With DD-PBE0 on HSE06 geometries, we obtain for Al on Si's site next to a vacancy of C in 4H-SiC (space group P63mc) (4H polytype, charge 0, spin 1/2, on the hexagonal site of C and the quasi-cubic site of Si, about Cs symmetry, nucleus: C with 4 Si at 1.87 to 1.89 Å, 1.87 Å from the atom with the most spin) an isotropic ¹³C hyperfine coupling constant of 17.4 MHz, a dipolar ¹³C hyperfine coupling constant T (A∥ = a$_{iso}$ + 2T) of 4.85 MHz and a Voronoi spin population of the atom of 0.051 electrons.
Calculations on $\mathrm{As_{C}}$-$\mathrm{v_{C}}$ in carbon (C) (space group Fd$\bar{3}$m) (charge 0, spin 1/2, about C2h symmetry, nucleus: C with 4 C at 1.54 to 1.56 Å, 1.54 Å from the atom with the most spin, mean of 4 alike) with r2SCAN on HSE06 geometries (remark: in a test radical the isotropic part was over 25% off the all-electron value) yield an isotropic ¹³C hyperfine coupling constant of -5.45 MHz and a dipolar ¹³C hyperfine coupling constant T (A∥ = a$_{iso}$ + 2T) of 0.74 MHz.
Calculations on $\mathrm{C_{Si}}$-$\mathrm{Sn_{Si}}$ in α-quartz silicon dioxide (charge +1, spin 1/2, about C1 symmetry, nucleus: C with 3 O at 1.26 to 1.29 Å, part of the defect, 2.53 Å from the atom with the most spin) with DD-PBE0 on HSE06 geometries yield an isotropic ¹³C hyperfine coupling constant of 0.11 MHz, a dipolar ¹³C hyperfine coupling constant T (A∥ = a$_{iso}$ + 2T) of 1.04 MHz and a Voronoi spin population of the atom of -0.001 electrons.